Calculated properties

Q: What does r2SCAN+rVV10 give for a 2D sheet of Bi3SbSeTe5 (Cm, no. 8) (layer number N = 1)?
A: The ⟨d_NN⟩ is 2.975 Å, the separation of the outermost nuclei along the surface normal is 7.584 Å, the lattice constant a is 4.305 Å and the length of lattice vector b is 7.458 Å.

Q: What does DFT-r2SCAN give for the (001) surface of stishovite (SiO2) (P42/mnm) (4.0 Å film)?
A: The ⟨d_NN⟩ is 1.652 Å, the film thickness t from the outermost nuclear positions is 2.931 Å and the minimum distance between any two atoms is 1.624 Å.

Q: What does DFT-PBE give for RuCS (100) (Pmn2_1, no. 31) (d_slab = 4.3 Å)?
A: The ⟨d_NN⟩ is 1.837 Å, the film thickness t from the outermost nuclear positions is 3.612 Å and the minimum distance between any two atoms is 1.736 Å.

Task: estimate the DFT-PBEsol result for Si3Ge2C3 (110) (Fmm2, no. 42) (d_slab = 11.9 Å).
Answer: ⟨d_NN⟩ 1.960 Å, film thickness t from the outermost nuclear positions 11.74 Å and minimum distance between any two atoms 1.809 Å

Q: What does DFT-PBEsol give for the (11-20) surface of KNaF2 (R-3m) (7.0 Å film)?
A: The ⟨d_NN⟩ is 2.312 Å, the film thickness t from the outermost nuclear positions is 5.648 Å and the minimum distance between any two atoms is 2.203 Å.

Task: estimate the DFT-r2SCAN result for the (001) surface of SrSi2 (P4332) (4.9 Å film).
Answer: ⟨d_NN⟩ 2.609 Å, film thickness t from the outermost nuclear positions 3.500 Å and minimum distance between any two atoms 2.322 Å

Task: estimate the DFT-PBE result for a (111) film of LiZn (about 11 Å thick, with Au for the outermost Li).
Answer: ⟨d_NN⟩ 2.542 Å, separation of the outermost nuclei along the surface normal 8.863 Å and nearest-neighbor distance between a substituted site and the rest of the film 2.457 Å

Task: estimate the DFT-r2SCAN result for the (110) surface of PbSnO3 (Cmcm) (6.2 Å film).
Answer: ⟨d_NN⟩ 2.073 Å, film thickness t from the outermost nuclear positions 4.787 Å and minimum distance between any two atoms 1.955 Å

Task: estimate the DFT-PBEsol result for CrCS (100) (Pmn2_1, no. 31) (d_slab = 7.2 Å).
Answer: ⟨d_NN⟩ 1.778 Å and minimum distance between any two atoms 1.700 Å

Q: What does DFT-PBE give for cubic cadmium telluride (110) (d_slab = 11.7 Å)?
A: The ⟨d_NN⟩ is 2.826 Å, the film thickness t from the outermost nuclear positions is 9.780 Å and the minimum distance between any two atoms is 2.803 Å.

Task: estimate the DFT-PBEsol result for TiCoCuAl (110) (P4mm, no. 99) (d_slab = 9.9 Å).
Answer: ⟨d_NN⟩ 2.437 Å, film thickness t from the outermost nuclear positions 8.199 Å and minimum distance between any two atoms 2.326 Å

Task: estimate the DFT-PBE result for a (100)-oriented surface of tin dioxide (SnO2) (I4/m, no. 87) (d_slab = 5.4 Å).
Answer: ⟨d_NN⟩ 2.053 Å, film thickness t from the outermost nuclear positions 4.867 Å and minimum distance between any two atoms 2.027 Å

Q: What does DFT-PBE give for a (010) film of WGeSi (about 8 Å thick ({001} on the underlying tetragonal axes), with Pd for the outermost Ge)?
A: The ⟨d_NN⟩ is 2.616 Å, the separation of the outermost nuclei along the surface normal is 7.193 Å and the nearest-neighbor distance between a substituted site and the rest of the film is 2.802 Å.

Task: estimate the DFT-PBE result for a (110)-oriented surface of chromium disulfide (CrS2) (I-42d, no. 122) (d_slab = 7.2 Å).
Answer: ⟨d_NN⟩ 2.207 Å, film thickness t from the outermost nuclear positions 5.123 Å and minimum distance between any two atoms 2.138 Å

Task: estimate the DFT-PBE result for CoAgAl (11-20) (P3m1, no. 156) (d_slab = 4.2 Å).
Answer: ⟨d_NN⟩ 2.480 Å, film thickness t from the outermost nuclear positions 2.978 Å and minimum distance between any two atoms 2.196 Å

Task: estimate the DFT (LDA) result for rock-salt titanium nitride (001) (d_slab = 6.3 Å).
Answer: ⟨d_NN⟩ 2.028 Å, film thickness t from the outermost nuclear positions 4.295 Å and minimum distance between any two atoms 1.963 Å